First-principles data

| crystal | symmetry | system | functional | workfunction [eV] | experiment |
|---|---|---|---|---|---|
| La₂NiP₂ (112̄8) surface | #194 | no spin | r2SCAN | 3.08 | - |
| NbMo2C2 | R-3m | (01-18) surface | r2SCAN | 3.91 | - |
| MoTc₂C₂ (101̄1) surface | #194 | - | r2SCAN | 4.76 | - |
| zirconium (101̄1) surface | #166 | - | r2SCAN+D4 | 3.65 | Zr (P63/mmc): work function 4.05 eV (thermionic) |